First-principles data

| Compound | Symmetry | Method | Magnetic anisotropy constant [MJ/m³] | Magnetic anisotropy energy [meV per magnetic atom] | Magnetic anisotropy field [T] | Magnetic hardness parameter | Bound on the energy product [kJ/m³] |
|---|---|---|---|---|---|---|---|
| Ni8Pt2Si | C2/m, no. 12 | r2SCAN with spin–orbit coupling | 2.37 | 0.23 | 14 | 3.95 | 38 |